When K2NaIn3Cl6 [C2/m] is calculated with r2SCAN+rVV10, the energy separation between the two highest valence bands is 0.34 eV.
When NaSrCrO4 [P21/m] is calculated with r2SCAN+U, the hole effective mass at 3° from the a axis is 6.0 m_e, the hole mass along the b-axis is 7.4 m_e and the hole effective mass at 3° from the normal to the ab plane is 18 m_e.
We ran DFT-r2SCAN on Y3Au8Al3 [No. 12] and found that its electron occupation of the 4d subshell per yttrium atom is 2.1, its normalized first moment of the occupied Y 4d projected density of states about EF is -2.89 eV, its electron occupation of the 5d subshell per gold atom is 9.6, its normalized first moment of the occupied Au 5d projected density of states about EF is -5.18 eV, its electron occupation of the 3p subshell per aluminum atom is 2.6 and its normalized first moment of the occupied Al 3p projected density of states about EF is -3.61 eV.
We ran r2SCAN+rVV10 on ordered AlSb0.25As0.75 [No. 215] and found that its band-gap shift per unit pressure is -10.3 meV/GPa, its calculated band gap volume deformation potential is 0.73 eV, its calculated hydrostatic deformation potential of the lowest direct gap (dE/d ln V) is 0.73 eV and its bulk modulus is 71.1 GPa.